Calculated properties

Task: estimate the r²SCAN+rVV10 result for perovskite-type SrTiO3 co-doped on the Ti sublattice with 1 Sc and 1 Ta per 4 formula units (lowest in energy of the arrangements tried, cell shape and volume relaxed, space group P1) (remark: not checked against measurements; its symmetry isn't settled).
Answer: mean bond length of Ta 1.977 Å, shortest bond of Ta 1.959 Å, effective coordination number of Ta 6, largest displacement of Ta from its ideal site 0.02 Å and largest displacement of O from its ideal site 0.44 Å

Task: estimate the r²SCAN+rVV10 result for layered perovskite Sr2TiO4 (Ruddlesden-Popper) with 1 K in place of Sr and 1 Ta in place of Ti for every 4 formula units (lowest-energy configuration found, zero stress, space group Pmm2) (remark: not checked against measurements).
Answer: mean bond length of Ta 1.972 Å, shortest bond of Ta 1.954 Å, effective coordination number of Ta 5.9, largest displacement of Ta from its ideal site 0.04 Å and largest displacement of O from its ideal site 0.08 Å

Task: estimate the r²SCAN+rVV10 result for strontium- and tantalum-doped TiO2 anatase (1 Sr and 2 Ta in place of titanium in 16 formula units) (lowest in energy of the arrangements tried, cell shape and volume relaxed, space group C2) (remark: not checked against measurements).
Answer: mean bond length of Ta 1.961 Å, shortest bond of Ta 1.890 Å, effective coordination number of Ta 5.9, largest displacement of Ta from its ideal site 0.19 Å, mean bond length of Ti 1.940 Å and shortest bond of Ti 1.756 Å